Formula  Case  Method  Remark  Activation barrier relative to the adsorbed reactant [eV]  Reverse barrier referenced to the products adsorbed separately [eV]
CH3OH* → CH3O* + H* step on the (111) facet of Rh precovered with 1.3 hfac per nm²  1.57 nm² cell, hfac: hexafluoroacetylacetonate  RPBE//rev-vdW-DF2  the barrier may be too high, as the path starts above the reactants' lowest state  1.34  1.07